Computed values

Calculations on (Ga, Sb) co-doped anatase TiO2 (1 Ga_Ti + 1 Sb_Ti in 8 f.u.) (lowest-energy configuration found, relaxed to zero stress, space group P-42m) with r2SCAN+rVV10 (remark: not checked against measurements) yield a mean bond length of Ti of 1.948 Å, a shortest bond of Ti of 1.890 Å, an effective coordination number of Ti of 5.9, a largest displacement of Ti from its ideal site of 0.07 Å, a mean bond length of Ga of 1.960 Å and a shortest bond of Ga of 1.932 Å.